DFT results

With r²SCAN+rVV10, we obtain for a free-standing (010) slab of monoclinic (P21/c) Hf<sub>0.5</sub>Zr<sub>0.5</sub>O<sub>2</sub> with 6 cation layers (cations ordered in alternating Hf and Zr planes, 4 H<sub>2</sub>O per surface, in-plane cell area 27 Å²) (remark: not checked against measurements; some molecules are loosely bound and turn easily; sensitive to the arrangement of H) an average bond length of 3-fold coordinated O at the surface with the lower vacuum level of 2.10 angstrom, an avg. O Bader charge (bound to 3 cations, lower-E<sub>vac</sub> face) of -1.31 e, a mean bond distance of OH attached to 1 cation on the side with the lower vacuum level of 2.06 angstrom, a mean QTAIM charge of OH bonded to 1 cation at the surface with the lower vacuum energy level of -0.67 e, an average cation–OH bond length for OH coordinated to 2 cations on the lower-vacuum-level face of 2.14 angstrom and an average partial charge (Bader) on OH attached to 2 cations on the face where the vacuum level is lower of -0.68 e.
Calculations on an unsupported 8-cation-layer (101) slab cleaved from ferroelectric o-ZrO<sub>2</sub> (Pca21) (polar axis ∥ c, double-sided H<sub>2</sub>O adsorption at 3 per 37 Å² per face) with r²SCAN+rVV10 (remark: not checked against measurements; it may have no barrier to the lower form; only metastable) yield an average bond length of 3-fold coordinated O at the negative polar surface of 2.11 angstrom, an avg. O Bader charge (bound to 3 cations, negative polar face) of -1.32 e, a d<sub>avg</sub>(OH–cation) for 1-coordinate OH at the negative polar surface of 2.07 angstrom, a mean q<sub>Bader</sub> of OH bound to 1 cation (P− surface) of -0.67 e, an average M–(μ_2-OH) bond length at the P− surface of 2.17 angstrom and a mean q<sub>Bader</sub> of OH bound to 2 cations (P− surface) of -0.69 e.